Simulation summary

crystal & case & functional & remark & quadrupole coupling C_Q of ¹⁷O [MHz] \\
\hline
a-InGaZnO$_4$ (low density, 4.75 g/cc) & O atom (bonded to 1 In, 1 Ga and 1 Zn; 3.46 Å from the defect) at an O vacancy holding two H (charge +2; as one H on metal and a hydroxyl; the missing O was bonded to 1 Ga and 2 Zn; nearest metals Ga at 1.8 Å, Zn at 2.5 Å, Zn at 2.8 Å, In at 3.1 Å and Ga at 3.7 Å) & HSE06 on r²SCAN geometries & such values missed their lab check; a learned potential made the glass & 4.81 \\